Calculated properties

PtW5Ta3 in P4/nmm
functional: r2SCAN
bulk elastic modulus: 275 GPa

AlScSr2Li2N4 in P21
functional: r2SCAN
bulk elastic modulus: 91 GPa

Pt3Ta2Se4S4 in Pbam
functional: r²SCAN+rVV10
bulk elastic modulus: 47 GPa

Ti3HfO8 in C222
functional: r²SCAN+rVV10
bulk elastic modulus: 200 GPa

Sr4KP2I3 in R-3m
functional: r2SCAN
bulk elastic modulus: 27 GPa

Ni2IrPt2AgAu in Cmmm
functional: r²SCAN+rVV10
bulk elastic modulus: 217 GPa

ReCoN2 in P-6
functional: r2SCAN
bulk elastic modulus: 259 GPa

IrZr24O47 in P1
functional: r2SCAN
bulk elastic modulus: 190 GPa

CrBO3 in R-3c
functional: r2SCAN
bulk elastic modulus: 215 GPa

Ta2TiLu2Si4 in P41
functional: r2SCAN
bulk elastic modulus: 150 GPa

Tl3TaO4 in P63
functional: r2SCAN
bulk elastic modulus: 6 GPa

TlNi2GeO3(AsO4) in R-3
functional: r²SCAN+U+rVV10
bulk elastic modulus: 68 GPa

TiAlLaBaO6 in F-43m
functional: r2SCAN
bulk elastic modulus: 193 GPa

BeReON2H in Pm
functional: r²SCAN+rVV10
bulk elastic modulus: 187 GPa

AlRuFeV in F-43m
functional: r2SCAN
bulk elastic modulus: 245 GPa

Ho5Th3Ir2Al2 in F-43m
functional: r2SCAN
bulk elastic modulus: 77 GPa